[transition-state theory on r²SCAN+rVV10 (no better than guessing on published processes)] bare W(110) versus amorphous SiO2 with 4.1 OH per nm², initial uptake of (cyclopentadienyl)tris(dimethylamido)hafnium after the inhibitor trimethoxy(propyl)silane (100 Pa; a full layer wherever it stays), precursor at 10 Pa (remark: this method missed its lab check on sticking probabilities; first steps on ideal surfaces, not a film's selectivity; one patch of a glass that a learned potential made; the slab has a lower form; this approach missed its lab check on selectivity): log10(R_W(110)/R_SiO2) for uptake at 150 °C = -18.9